According to PBEsol, the (010) surface of NbVC (Pnma) (8.9 Å film) has a work function of 3.5 eV.
At the v2-sregTM level, the (10-10) surface of La6In2Sb (P-62m) (22.6 Å film) shows a work function of 3.0 eV.
At the r2SCAN level, the (010) surface of MoNiB2 (P21/m) (6.0 Å film) shows a work function of 5.0 eV.
At the r2SCAN level, the (10$\bar{1}$0) surface of C14 LuMg$_{2}$ (10.2 Å slab) shows a work function of 3.5 eV.
At the HSE06 level, the (100) surface of intermetallic MnCo$_{5}$Ga$_{2}$ (I4/mmm) (10.0 Å slab) (remark: doubtful) shows a work function of 4.3 eV.
According to SG4, a film, in (100) orientation, of intermetallic CaMgPd (roughly 14 Å in thickness, outermost Mg sites occupied by In) has a work function of 3.8 eV.
At the HSE06+D3(BJ) level, a 2D form of NbS$_{2}$Se$_{2}$W (C2/m) (thickness 1 layer) (remark: doubtful) shows a work function of 5.8 eV.
According to PBEsol, the (110) surface of intermetallic CeAgCd$_{2}$ (Fm$\bar{3}$m) (5.0 Å slab) has a work function of 3.5 eV.